{"formula": "monoclinic TiNbGeSi3", "sg": "C2", "case": "on the lattice of HfTiGeSi3", "xc": "DFT-PBEsol", "density of states within about 0.2 eV of the Fermi energy [states/eV per atom]": 0.286, "orientationally averaged unscreened plasma frequency [eV]": 4.071, "directionally averaged resistivity–mean free path product [10⁻¹⁶ Ω m²]": 21.11}
{"formula": "tetragonal AlCu2Sc3", "sg": "P4/mmm", "case": "on the lattice of Ti3Cu2Al", "xc": "DFT-HSE06", "density of states within about 0.2 eV of the Fermi energy [states/eV per atom]": 0.547}
{"formula": "tetragonal Ag3ScLa2", "sg": "P4/mmm", "case": "on the lattice of Ca2ScAg3", "xc": "DFT-r2SCAN", "density of states within about 0.2 eV of the Fermi energy [states/eV per atom]": 0.888, "orientationally averaged unscreened plasma frequency [eV]": 4.697, "Drude plasma frequency for light polarized in the basal plane [eV]": 5.195, "bare c-axis plasma frequency ω_p,c [eV]": 3.493, "directionally averaged resistivity–mean free path product [10⁻¹⁶ Ω m²]": 11.30, "in-plane ρ_0 × λ (⊥ c) [10⁻¹⁶ Ω m²]": 9.545}
{"formula": "tetragonal ordered Mg0.25Cd0.25Zn0.5", "sg": "I-4m2", "xc": "SOGGA11", "density of states within about 0.2 eV of the Fermi energy [states/eV per atom]": 0.352, "average Fermi velocity [10⁵ m/s]": 11.50}
{"formula": "PdTe5", "sg": "P2/m", "case": "+5.4% shear strain between [100] and [010]", "xc": "DFT-HSE06", "density of states within about 0.2 eV of the Fermi energy [states/eV per atom]": 0.274, "strain energy [meV/atom]": 6.609, "shear stress component [GPa]": 1.473}
{"formula": "orthorhombic BiInRb2", "sg": "Cmcm", "case": "on the lattice of Rb2AuBi", "xc": "DFT-HSE06", "density of states within about 0.2 eV of the Fermi energy [states/eV per atom]": 0.810}
{"formula": "Lu2B", "sg": "Fm-3m", "xc": "DFT-PBEsol", "density of states within about 0.2 eV of the Fermi energy [states/eV per atom]": 0.772, "average Fermi velocity [10⁵ m/s]": 3.581, "Voigt–Reuss–Hill shear modulus [GPa]": 34.77, "E_Hill [GPa]": 91.33, "Hill-averaged Poisson ratio": 0.313, "longitudinal sound speed in the polycrystalline material [km s⁻¹]": 3.529}
{"formula": "tetragonal RhBaGeSi2", "sg": "I4mm", "xc": "DFT (LDA)", "density of states within about 0.2 eV of the Fermi energy [states/eV per atom]": 0.412}